Al5Pd2Pt (I4/mmm) was studied in PBEsol, where its DOS within ~0.2 eV of E_F equals 0.218 states/eV per atom, its Voigt–Reuss–Hill shear modulus equals 61.42 GPa, its VRH-averaged elastic modulus E equals 162.3 GPa, its single-crystal elastic constant C11 equals 231.0 GPa, its single-crystal elastic constant C12 equals 114.3 GPa and its single-crystal elastic constant C13 equals 122.6 GPa.
Within TASK, SeV (P63/mmc) (under biaxial strain of +2% in the (0001) plane) (remark: not the ground state) is found to have a DOS within ~0.2 eV of E_F of 0.249 states/eV per atom, a ⟨v_F⟩ of 1.621 10⁵ m/s, a spin polarization around the Fermi energy of 100 % and a maximum site-projected spin moment of 2.797 μ_B.
B2 MnNi (under biaxial strain of +0.5% in the (001) plane) was studied in PBEsol+SOC, where its DOS within ~0.2 eV of E_F equals 0.758 states/eV per atom, its maximum site-projected spin moment equals 3.417 μ_B and its largest orbital moment magnitude on any atom equals 0.046 μ_B.
Co2PdPt2 (C2/m) was studied in PBEsol, where its DOS within ~0.2 eV of E_F equals 1.043 states/eV per atom, its spin polarization around the Fermi energy equals -58.90 % and its maximum site-projected spin moment equals 1.895 μ_B.